First-principles data

LaScNb2O8 (I-4, tetragonal) was studied in GGA-PBEsol (remark: doubtful), where its average electron effective mass equals 4.33 m_0.

Nb2Ta2S3Te3Se2 (P3m1) was studied in r²SCAN, where its electronic density of states near the Fermi level (within about 0.4 eV) equals 0.710 states/eV per atom.

Cd3STeSe (Pmm2) (1 + 1 superlattice) was studied in PET-OMAD-S+D3(BJ) (machine-learned potential), where its ΔHf equals -0.46 eV/atom.

In experiments on CuGaSeS (I-42d), the optical gap is 1.92 eV (temperature not clearly stated, probably 77 K, absorption). CuGaSeS (I2_12_12_1, orthorhombic) (3 + 3 superlattice) was studied in BLYP, where its calculated band gap equals 0.36 eV.

Within LDA, BaSrZrSnO6 (Pmmm, orthorhombic) (1 + 1 superlattice) (remark: doubtful: it includes the strain energy of another functional's geometry) is found to have a ΔHf of -3.11 eV/atom.

Within GGA-PBEsol, LiGaSeS (P2/m, monoclinic) (1 + 1 superlattice) is found to have an average electron effective mass of 0.51 m_0.

A 2D sheet of Cd2AsI was studied in PET-OMat-S+D3(BJ) (machine-learned potential), where its ΔHf equals -0.20 eV/atom.

Within GGA-PBE, Ta2CN (P-6m2, hexagonal) (2 + 2 superlattice) is found to have a density of 14.29 g cm⁻³, a mean distance to the closest neighbouring atom of 2.233 Å, a unit-cell edge length a of 3.004 Å, a lattice constant c of 11.54 Å, a mean N–neighbor distance (6 nearest neighbors) of 2.262 Å and a mean C–neighbor distance (6 nearest neighbors) of 2.249 Å.

Within r2SCAN+rVV10, a 2D sheet of FeBr2 (two layers, turned 180°, Br over a deeper Br) is found to have a unit-cell edge length a of 3.700 Å, a mean distance to the closest neighbouring atom of 2.605 Å, a thickness excluding van der Waals radii of 9.246 Å and a centre-to-centre interlayer spacing of 6.264 Å.

Experiment gives Pt (Fm-3m) a plasma energy of 6.6 eV (300 K, infrared Drude fit). face-centered cubic Pt was studied in AM05, where its electronic density of states near the Fermi level (within about 0.4 eV) equals 1.557 states/eV per atom, its direction-averaged Drude plasma frequency equals 8.516 eV and its direction-averaged ρλ equals 3.553 10⁻¹⁶ Ω m².

Within PBE+D3(BJ), a sheet of ZrSeTe (two layers, turned 180°, Se over Se) is found to have an electronic density of states near the Fermi level (within about 0.2 eV) of 0.263 states/eV per atom and an interlayer binding energy of the bilayer of 0.407 J/m2.

Within GGA-PBE, CsSnClIBr (P4/mmm, tetragonal) (2 + 2 superlattice) is found to have an atomic volume of 42.5 Å^3/atom.

Within GGA-PBE, CoNiSi2Ge2 (R-3m, rhombohedral) (4 + 4 superlattice) is found to have a calculated band gap of 0.00 eV.

Hf2GeSiO8 (Cmmm, orthorhombic) was studied in GGA-PBEsol, where its ΔHf equals -2.86 eV/atom.

Within r²SCAN, a 2D sheet of InSe (two layers, turned 180°, Se over Se) is found to have an ionization energy of 6.02 eV.

Within PET-OMat-S (machine-learned potential), Cu2MnSnSe2S2 (P-42_1m, tetragonal) (2 + 2 superlattice) is found to have a ΔHf of -0.37 eV/atom.